DFT results

HgZn3Te4 [P3m1] was studied in DFT-PBEsol, where its hole conductivity effective mass (directional harmonic mean) equals 0.137 m0, its G_VRH equals 20.18 GPa, its Hill Young's modulus EH equals 52.97 GPa, its elastic stiffness coefficient c11 equals 74.27 GPa and its elastic stiffness coefficient c12 equals 35.24 GPa.